DFT results

zinc-blende boron monophosphide, nickel interstitial (Ni_i), charge +1, 1 unpaired electron, no free-carrier scattering, 1e20 defects/cm³ by r2SCAN + T-matrix and Boltzmann transport (remark: this method missed its lab check on dopants that give free carriers; leaves out scattering by the defect's spin or reorientation; sensitive to a small gap between the defect's levels) -> lattice thermal conductivity at 300 K (with only the defect's force-constant change, as if it had no mass) 190 W/(m K)